Simulation summary

pentatitanium trisilicide [P6_3/mcm], migration of the vanadium interstitial by r²SCAN → V magnetic moment in the lowest-energy configuration 0 Bohr magnetons, ΔV_rel (ground state) 13.2 Å3, shortest V-Ti distance in the lowest-energy state 2.44 angstrom, shortest V-Si distance in the lowest-energy state 3.15 angstrom